Crystal, Symmetry, System, Theory, Remark, Result
"reaction BOCl2⁺(g, rearranged) → BCl2(g) + O⁺(g)", -, -, ωB97M-V//ωB97X-D3(BJ), "not checked against measurements; unsure, as CCSD(T) disagrees", energy change on dissociation at 0 K 9.19 eV
amorphous In-Ga oxide (In:Ga = 2:1), -, "O atom (bonded to 3 In and 1 Ga at 2.06 to 2.13 Å), defect-free, quenched sample 2", HSE06 on r2SCAN geometries, such values missed their lab check; a learned potential made the glass, nuclear quadrupole coupling constant C_Q of ¹⁷O 1.31 MHz
addition reaction CrO2Cl2 + H2O → CrO(OH)2Cl2 in the gas phase, -, -, transition-state theory with Eckart tunneling on CCSD(T)//ωB97X-D3(BJ), "not checked against measurements; may be far slower at low pressure; its basis overbinds saddles with such heavy atoms, so the barrier is probably too low", log10 of the bimolecular rate constant in cm³/(molecule·s) at 100 °C (high-pressure limit) -34.3; log10 of the bimolecular rate constant in cm³/(molecule·s) at 200 °C (high-pressure limit) -30.0; log10 of the bimolecular rate constant in cm³/(molecule·s) at 300 °C (high-pressure limit) -27.2; log10 of the bimolecular rate constant in cm³/(molecule·s) at 400 °C (high-pressure limit) -25.1
the gas-phase reaction Al(CH3)3 + Si(OH)(OSiH3)3 → Al(CH3)2(OH) + Si(CH3)(OSiH3)3, -, second reactant: a molecular model of a lone silanol; surface modeled: silica, ωB97M-V//ωB97X-D3(BJ), not checked against measurements, H(TS) − H(separated reactants) at 298 K on the singlet (S = 0) surface 13.1 kJ mol⁻¹
the aqueous cleavage of the B-O bond of BF2-OSi(OH)3 (a cluster model of borosilicate glass) by acid hydrolysis with H3O⁺, -, "3 further explicit waters, etchant at 1 mol/L, associative path", LC-ωPBE-D3(BJ)/SMD//B3LYP-D4, "this method missed its lab check; no saddle was found, so a constrained structure stands in for it; probably too high, as the hydronium must stay beside the bond", "G_rel of the 3rd TS (B–O bond scission with H transfer, T = 25 °C, zero at isolated reactants) 48.1 kJ mol⁻¹"
the gas-phase ion-pair formation e⁻ + ZrCl3(NSi2H6) → ZrCl3⁻ + NSi2H6⁺ (rearranged) + e⁻, -, -, ωB97M-V//ωB97X-D3(BJ), not checked against measurements; a ground state's spin is unsure, minimum energy thermochemically required for the reaction at 0 K 8.91 eV
Os2Al3, No. 139, 0.2 at.% excess Al, PBEsol + transition-state theory with r2SCAN vibrations, the same calculation in r2SCAN missed its lab check on diffusion in compounds; a lower path may exist; uses lower magnetic states in which it wasn't relaxed, "E_a of Os net-transport diffusivity (not tracer) at 300 °C, ∥ c 3.55 eV; log₁₀(D_c / cm² s⁻¹) for net Os transport at 100 °C (non-tracer) -52.4; log₁₀(D_c / cm² s⁻¹) for net Os transport at 300 °C (non-tracer) -35.7; log₁₀(D_c / cm² s⁻¹) for net Os transport at 400 °C (non-tracer) -31.0"
amorphous oxide with a metal composition of In:Ga:Zn = 2:3:1, -, "Ga atom (bonded to 4 O; 3.34 Å from the defect) at interstitial H (charge -1; as a hydroxyl; nearest metals Ga at 2.5 Å, Ga at 2.7 Å, In at 2.8 Å, In at 3.0 Å and Ga at 3.2 Å)", LAK on r2SCAN geometries, "such values missed their lab check; a learned potential made the glass; it may ionize in a larger cell; metals trap two of the electrons, and in HSE06 such forms are almost never as stable as charge +1", quadrupole interaction constant C_Q of the ⁷¹Ga nucleus 11.9 MHz
a-SiO2 functionalized with OH at 4.1 groups/nm², -, "O atom (in a molecule with no bond to the surface; bonded to C; accepting 2 H bonds from O) of intact adsorbed acetylacetone (enol), coverage 0.69 per nm²", r2SCAN on r2SCAN+rVV10 geometries, "one small patch, and a learned potential made the glass; the surface is metastable, as it has a lower form", "Bader atomic charge q(O) in the electronic ground state -1.21 e; O Bader charge (core-hole state, incl. hole charge) -0.72 e; number of electrons gained by the adsorbate on core-hole formation from Bader analysis, which overestimates the charge transfer 0.08"
bare α-Al2O3(0001), -, "surface Al atom (bonded to 3 O, and to O of the adsorbate; 0.3 Å above the adsorbate-free surface's top heavy atom) beside reacted hexafluoroacetylacetone (enol) (split into C5HF6O2 (on Al) and H (on O)), coverage 0.73 per nm²", PBEsol ΔSCF on r2SCAN+rVV10 geometries, "its lab check passed, but had no case like this; other products may be lower", aluminum 2p3/2 core-electron binding energy shift (ΔCEBE) from the same level in the substrate 0.31 eV
gaseous Zr(MeCp)2⁻, -, "quartet, anion of: bis(methylcyclopentadienyl)zirconium", ωB97M-V//ωB97X-D3(BJ), -, relative electronic energy of the doublet state (quartet = 0) 0.35 eV
gas-phase ion-pair formation e⁻ + Rh(CO)(PMe3) → Rh(PMe3)⁻ + CO⁺ + e⁻, -, -, ωB97M-V//ωB97X-D3(BJ), not checked against measurements, minimum energy thermochemically required for the reaction at 0 K 15.87 eV
"C2H4 on Si(100)(2×1) with a single OH and a single H on each dimer, the OH groups aligned on one side of the row", -, "coverage 0.85 per nm², intact", ωB97M-V//r2SCAN+rVV10, "not checked against measurements; at best metastable, as a reacted form is lower in r2SCAN+rVV10", "adsorption energy, defined as E(adsorbate/surface) − E(surface) − E(free adsorbate) -0.31 eV"
amorphous In-Ga-Zn oxide (In:Ga:Zn = 1:3:2), -, "In atom (bonded to 6 O; 2.68 Å from the defect) at an O vacancy holding two H (charge 0; as two H on metals; the missing O was bonded to 2 Ga and 1 Zn; nearest metals Ga at 1.7 Å, Zn at 2.0 Å, Ga at 2.0 Å, Ga at 3.1 Å and In at 3.4 Å)", r2SCAN, not checked against measurements; a learned potential made the glass; with the core hole its sign may differ, "initial-state indium 1s core-electron binding energy minus its mean value in the film without defects -0.61 eV; In 1s binding energy shift without final-state effects, relative to the same atom in the absence of the defect -0.01 eV"
B + Ca system (two neutral atoms in free space), -, "lowest electronic state found, head-on collision, by centre-of-mass energy", scalar-relativistic ωB97M-V, not checked against measurements, distance of closest approach at 1000 eV 0.3022 angstrom; distance of closest approach at 3000 eV 0.1758 angstrom
"lone Ru adatom on the Ga-alloyed Cu(111) surface, with Ga in 25% of top-layer sites", -, -, r2SCAN+rVV10, not checked against measurements; the added element's arrangement is assumed, lowest hopping diffusion barrier 0.117 eV
reaction CCCHCHCC* → CHCHCC* + C2* on Si/Ti-terminated C54-TiSi2(131) (axes a < b < c), -, -, rev-vdW-DF2, the saddle has no imaginary mode on a rigid slab; a much lower path may exist; the saddle is mainly another motion than the bond's breaking, "C···C distance in the TS, breaking bond 2.26 angstrom; net Bader charge of the adsorbate at the transition state -4.74 e; change in forward activation energy on including zero-point energy -0.05 eV"
Ru, No. 194, "in shear on (10-10) along [0001], other stresses relaxed", PBEsol, not checked against measurements, γ_eng at τ_peak 13.5 %
gaseous Sb(SiH3)3, -, name: tris(silyl)antimony, ωB97M-V without VV10//ωB97X-D3(BJ), -, electric dipole moment 0.16 D
"the third transition state in the aqueous cleavage of the Si-N bond of Si(OH)-NH at a corner of the cage Si4(NH)6, whose other corners bear H (a cluster model of silicon nitride) by F⁻", -, "3 further explicit waters, etchant at 1 mol/L, associative path; at this point: Si-N breaks", B3LYP-D4/C-PCM, -, Si(central)–N(leaving) bond length 2.387 angstrom; magnitude of the unstable-mode frequency 128 1/cm
indium-doped wurtzite AlN (50% of cation sites), -, "stress-free, one quasi-random Al24In24N48 cell, lowest unconstrained path found for polarization reversal in 48 formula units", r2SCAN+rVV10, -, cell volume per cation at the saddle point 25.91 Å³; c/a at the transition state 1.630; calculated bandgap energy (at the transition state) 1.2 eV
clean TiN (100) facet, -, "MoO2Cl2 adsorbed on a full inhibitor layer of ethanethiol (bound by EtSH → C2H5S* + ½ H2; 5.0 per nm²), 1.78 nm² cell", rev-vdW-DF2//r2SCAN+rVV10, not checked against measurements, molecular adsorption energy (negative if bound) -0.24 eV
aqueous cleavage of the Si-O bond of Si(OH)2-O in the ring Si(OH)2O(SiH2O)4 (a cluster model of SiO2) by HF2⁻, -, "3 further explicit waters, etchant at 1 mol/L, associative path", r2SCAN-D4/SMD//B3LYP-D4, this method missed its lab check, ΔG_PC relative to isolated reactants (T = 25 °C) -1.4 kJ mol⁻¹
In + Te system (two neutral atoms in free space), -, "lowest electronic state found, classical scattering by the repulsive part of the potential, by centre-of-mass energy", scalar-relativistic PBE0, not checked against measurements, momentum transfer cross-section σ_mt at a collision energy of 100 eV 5.53 Å²; momentum transfer cross-section σ_mt at a collision energy of 300 eV 3.63 Å²; momentum transfer cross-section σ_mt at a collision energy of 1000 eV 2.07 Å²; momentum transfer cross-section σ_mt at a collision energy of 3000 eV 1.12 Å²